A Li_{Mg} center in zinc-blende magnesium telluride was studied in derived from HSE06, and from the study of a defect (r2SCAN+rVV10, against HSE06's band edges, with one trapped carrier's self-interaction removed), where its distance of the dopant's acceptor level from the nearer band edge equals 0.81 eV.
A Zr_{Ta} center in lithiotantite (LiO8Ta3) was studied in derived from HSE06, and from the study of a defect (r2SCAN, against HSE06's band edges), where its distance of the dopant's acceptor level from the nearer band edge equals 1.01 eV.
Within derived from HSE06, and from the study of a defect (r2SCAN, against HSE06's band edges, with one trapped carrier's self-interaction removed), Ga on Ge's site in BaGe4O9 in P321 is found to have a distance of the dopant's acceptor level from the nearer band edge of 1.63 eV.
Within derived from HSE06, and from the study of a defect (r2SCAN, against HSE06's band edges, with one trapped carrier's self-interaction removed), Ca on La's site in La2MgO4 in Cmce is found to have a distance of the dopant's acceptor level from the nearer band edge of 0.88 eV.
Within derived from HSE06, and from the study of a defect (r2SCAN, against HSE06's band edges, with one trapped carrier's self-interaction removed), a Mg_{Sc} center in O6Sc3Y in P21/m, No. 11 is found to have a distance of the dopant's acceptor level from the nearer band edge of 0.64 eV.
A Mg_{Sc} center in O5Sc2Sr2 in C2/m, No. 12 was studied in derived from HSE06, and from the study of a defect (r2SCAN, against HSE06's band edges), where its distance of the dopant's acceptor level from the nearer band edge equals 1.06 eV.
Within derived from HSE06 and from a hydrogen-like model (on r2SCAN's band mass), an Al_{Si} center in Ir3Si5 in P21/c, No. 14 is found to have a distance of the dopant's acceptor level from the nearer band edge of 0.01 eV.
A Sc_{Zr} center in antiferroelectric PZO was studied in derived from HSE06, and from the study of a defect (r2SCAN, against HSE06's band edges, with one trapped carrier's self-interaction removed), where its distance of the dopant's acceptor level from the nearer band edge equals 0.37 eV.
Within derived from HSE06, and from the study of a defect (r2SCAN, against HSE06's band edges), a Zr_{Ta} center in Ca4O19Ta6 in I23, No. 197 is found to have a distance of the dopant's acceptor level from the nearer band edge of 1.14 eV.
A Zn_{Ga} center in CGa3N3Si in Pm, No. 6 was studied in derived from HSE06, and from the study of a defect (r2SCAN, against HSE06's band edges), where its distance of the dopant's acceptor level from the nearer band edge equals 0.92 eV.
A B_{Si} center in As4BeSi2Zn in I-4, No. 82 was studied in derived from HSE06 and from a hydrogen-like model (on r2SCAN's band mass), where its distance of the dopant's acceptor level from the nearer band edge equals 0.05 eV.
Be on Al's site in Al2GeTe in I-42d was studied in derived from HSE06 and from a hydrogen-like model (on r2SCAN+rVV10's band mass), where its distance of the dopant's acceptor level from the nearer band edge equals 0.04 eV.
A Na_{Cd} center in Cd2P4SiSn in I-4, No. 82 was studied in derived from HSE06, and from the study of a defect (r2SCAN, against HSE06's band edges, with one trapped carrier's self-interaction removed), where its distance of the dopant's acceptor level from the nearer band edge equals 0.20 eV.